First-principles data

1. Sr3TeO6 [P21/c]: r2SCAN meta-GGA density 5.42 g/cm³, E$_{compound}$ − E$_{competing}$ phases 6 meV/atom, cohesive energy E$_{c}$ 5.02 eV per atom
2. KLiZnO$_{2}$ [#12]: r2SCAN+rVV10 density 3.82 g/cm³, E$_{compound}$ − E$_{competing}$ phases -31 meV/atom, cohesive energy E$_{c}$ 3.72 eV per atom
3. ordered YTe$_{0.2}$Se$_{0.8}$ [#12]: r2SCAN+rVV10 density 5.98 g/cm³, E$_{compound}$ − E$_{competing}$ phases 33 meV/atom, cohesive energy E$_{c}$ 5.43 eV per atom, total DOS at the Fermi energy 0.48 per eV per atom
4. YTa$_{2}$N$_{4}$ [#62]: r2SCAN meta-GGA density 10.26 g/cm³, E$_{compound}$ − E$_{competing}$ phases 75 meV/atom, cohesive energy E$_{c}$ 7.09 eV per atom, total DOS at the Fermi energy 0.28 per eV per atom
5. Ag$_{3}$V$_{2}$O$_{8}$ [#2]: r2SCAN+U density 5.28 g/cm³, E$_{compound}$ − E$_{competing}$ phases 47 meV/atom
6. In2SnSe4 [Cccm]: rev-vdW-DF2 density 5.61 g/cm³, E$_{compound}$ − E$_{competing}$ phases 32 meV/atom
7. MgAl10O16 [R3m]: r2SCAN meta-GGA density 3.65 g/cm³, E$_{compound}$ − E$_{competing}$ phases 30 meV/atom, cohesive energy E$_{c}$ 6.34 eV per atom
8. Fe$_{3}$(P$_{2}$O$_{7}$)$_{2}$ [#14]: r2SCAN+U density 3.48 g/cm³, E$_{compound}$ − E$_{competing}$ phases 22 meV/atom
9. LaNi$_{2}$P$_{2}$ [#129]: r2SCAN meta-GGA density 6.86 g/cm³, E$_{compound}$ − E$_{competing}$ phases 10 meV/atom, cohesive energy E$_{c}$ 5.06 eV per atom, total DOS at the Fermi energy 0.40 per eV per atom
10. Nd$_{3}$AlS$_{6}$ [#36]: HSE06+D3 density 4.56 g/cm³, E$_{compound}$ − E$_{competing}$ phases 36 meV/atom
11. Hf$_{3}$ZrO [#12]: r2SCAN meta-GGA density 11.54 g/cm³, E$_{compound}$ − E$_{competing}$ phases 23 meV/atom, cohesive energy E$_{c}$ 6.70 eV per atom, total DOS at the Fermi energy 0.48 per eV per atom
12. MgB$_{2}$C$_{2}$ [#58]: r2SCAN meta-GGA density 2.53 g/cm³, E$_{compound}$ − E$_{competing}$ phases -113 meV/atom, cohesive energy E$_{c}$ 6.09 eV per atom
13. Ag2TeI4 [C2/m]: r2SCAN+rVV10 density 5.44 g/cm³, E$_{compound}$ − E$_{competing}$ phases 78 meV/atom, cohesive energy E$_{c}$ 2.22 eV per atom
14. Zr$_{2}$Pd$_{2}$Au [#63]: r2SCAN meta-GGA density 10.74 g/cm³, E$_{compound}$ − E$_{competing}$ phases 37 meV/atom, cohesive energy E$_{c}$ 5.31 eV per atom, total DOS at the Fermi energy 0.57 per eV per atom
15. ordered Mg$_{0.75}$Cd$_{0.25}$ [#194]: r2SCAN meta-GGA density 3.63 g/cm³, E$_{compound}$ − E$_{competing}$ phases -8 meV/atom, cohesive energy E$_{c}$ 1.63 eV per atom, total DOS at the Fermi energy 0.28 per eV per atom
16. AuAs$_{2}$ [#205]: r2SCAN meta-GGA density 9.42 g/cm³, E$_{compound}$ − E$_{competing}$ phases 41 meV/atom, cohesive energy E$_{c}$ 3.05 eV per atom, total DOS at the Fermi energy 0.45 per eV per atom